First-principles data

- ZnIn2SnO6 (space group #146): HSE06 calculated least direct gap 3.05 eV
- YAsTe (space group #62): HSE06 calculated least direct gap 0.59 eV